Simulation summary

| Crystal | Space group | System | Functional | Remark | Bulk modulus B$_{0}$ [GPa] |
|---|---|---|---|---|---|
| La$_{2}$Pd$_{4}$Ga$_{3}$Si | No. 115 | - | HSE | - | 109 |
| Sc2CoIn | P4/mmm | - | r²SCAN | - | 85 |
| RbCoC$_{4}$O$_{4}$ | No. 82 | - | PET-OMat-S (machine-learned potential) | - | 6 |
| Au$_{2}$LiSb | No. 123 | - | PET-MAD-S 1.6 (machine-learned potential) | - | 83 |
| RbLiH$_{2}$Br$_{2}$Cl$_{2}$ | No. 1 | - | PET-MAD-S 1.6 (machine-learned potential) | - | 12 |
| Nb$_{10}$Pb$_{7}$ | No. 162 | - | PET-OMat-S (machine-learned potential) | - | 95 |
| Sc$_{2}$CoSn | No. 123 | - | LDA | - | 99 |
| TaMoCo3Ni3 | Amm2 | - | HSE | - | 272 |
| Sn$_{3}$S$_{2}$Se$_{4}$ | No. 156 | - | MACE-MPA-0+D3(BJ) (machine-learned potential) | - | 31 |
| Pd$_{5}$Bi | No. 67 | - | r²SCAN | - | 153 |
| SrMnAlIn$_{2}$ | No. 123 | - | GGA-PBEsol | not the ground state; doubtful | 67 |
| CdGe$_{2}$ | No. 166 | same cell size and shape as MgGe$_{2}$ | r²SCAN | - | 80 |
| Mn$_{2}$Co$_{3}$Ge | No. 164 | at a pressure of 6 GPa | MACE-MPA-0 (machine-learned potential) | - | 204 |
| Zn5Sc3 | Cmmm | - | HSE | - | 76 |
| In2GaBAs4 | I-42m | - | MACE-MPA-0 (machine-learned potential) | - | 63 |
| Li$_{2}$ZnSiTe$_{4}$ | No. 82 | - | PET-OMat-S+D3(BJ) (machine-learned potential) | - | 33 |
| K$_{2}$AlGaS$_{4}$ | No. 5 | - | GGA-PBEsol | - | 17 |
| SrLi$_{2}$Cu | No. 63 | - | HSE | - | 20 |
| W2Pt4Ni3 | C2/m | - | GGA-PBEsol | - | 294 |
| SrBiFeNbO$_{6}$ | No. 146 | - | PET-OMat-S (machine-learned potential) | doubtful: the cell is unstable against strain in DFT | 83 |
| SrPdNiAl$_{5}$ | No. 44 | - | HSE | - | 82 |
| LaLi$_{5}$ | No. 216 | - | HSE | - | 18 |
| CaLaGeSn | No. 38 | - | GGA-PBEsol | - | 56 |
| BaIn4O7 | Pmmn | - | SevenNet-l3i5 (machine-learned potential) | - | 74 |
| Rh$_{4}$NiPtAl$_{6}$ | No. 12 | - | MACE-MPA-0 (machine-learned potential) | - | 192 |
| CaScTl$_{6}$ | No. 123 | - | PET-OMat-S (machine-learned potential) | - | 35 |
| Sc$_{6}$PtSe$_{2}$ | No. 189 | - | GGA-PBEsol | - | 88 |
| ScCu$_{4}$Sb$_{2}$ | No. 136 | - | PET-OMat-S (machine-learned potential) | - | 92 |
| HfPd$_{4}$Sn$_{3}$ | No. 166 | - | PET-OMAD-S (machine-learned potential) | - | 102 |
| La$_{3}$Pd$_{4}$Zn$_{4}$ | No. 71 | - | SevenNet-0 (machine-learned potential) | - | 77 |
| Co$_{7}$SnAl$_{4}$ | No. 164 | - | r²SCAN | doubtful | 153 |
| Y$_{4}$AlS$_{3}$ | No. 139 | same cell size and shape as Y$_{4}$InS$_{3}$ | GGA-PBEsol | - | 72 |